{"formula": "clean (110) surface of tungsten", "case": "reaction Hf(NMe2)4 → C8H23HfN4* + H* (by C-H scission; Hf(NMe2)4 = tetrakis(dimethylamido)hafnium) at a full inhibitor layer of (dimethylamino)dimethyl(3,3,3-trifluoropropyl)silane (bound by SiMe2(C2H4CF3)(NMe2) → SiC6H13NF3* + CH3*; 1.3 per nm²), less one molecule per cell,, 1.48 nm² of surface per supercell", "xc": "rev-vdW-DF2//r2SCAN+rVV10", "remark": "not checked against measurements", "transition-state energy (relative to the separated reactants) [eV]": -2.04, "activation barrier (from the adsorbed state) [eV]": 0.38, "shift of the transition-state energy by the inhibitor (inhibited less uninhibited surface, each at its best site) [eV]": 1.00, "reaction energy (from the separated reactants to the adsorbed products) [eV]": -3.23}